Calculated properties

* spinel CdIn2O4 in Fd-3m, No. 227, at 4 GPa: DFT-r2SCAN mean electron effective mass 0.20 m_e
* orthorhombic C3H5Br5NNb in Pna2_1, No. 33: r2SCAN+D3(BJ) density 3.110 g/cm³, mean distance to the nearest neighbour 1.641 Å, lattice constant a 14.04 Å, lattice constant b 10.01 Å, lattice constant c 8.325 Å, mean distance from the Br site to its first shell of neighbours 2.487 Å
* tetragonal EuAg2Si2 in I4/mmm, No. 139, biaxially strained by -1.6% in the (110) plane: DFT-r2SCAN net magnetic moment 1.36 μB/atom
* trigonal SnPt2S4Se2 in P3m1, No. 156, biaxially strained by -0.75% in the (0001) plane: r2SCANh computed band gap 1.47 eV
* La3Au2Pb4 in C2/m: DFT-PBEsol density of states within about 0.2 eV of the Fermi level 0.498 states/eV per atom
* Fe3GeO4 in I-42m: SevenNet-0 (machine-learned potential) (remark: not the ground state; without LO-TO splitting) highest zone-center phonon frequency 393 cm-1
* tetragonal ScCu2Ga4 in I4/mmm, No. 139, at 8 GPa: PET-OMat-S (machine-learned potential) volume 14.6 Å³/atom
* tetragonal RbCd4Bi3 in P4/mmm, No. 123: PBEsol+D3(BJ) density of states within about 0.2 eV of the Fermi level 0.201 states/eV per atom